First-principles data

[r2SCAN meta-GGA] amorphous TiO2, interstitial F, mean over sites, Fermi level at the valence band's top, against F2 molecules (remark: the same calculation in HSE06 failed its lab check; a learned potential made the glass): E_form for charge state 0 = -1.08 eV, E_form for charge state -1 = -0.69 eV
[r2SCAN meta-GGA] amorphous InGaZnO4, interstitial H, mean over sites, Fermi level at the valence band's top, against H2 molecules (remark: the same calculation in HSE06 failed its lab check; a learned potential made the glass; only 5 of 12 sites gave a value): E_form for charge state -1 = 2.83 eV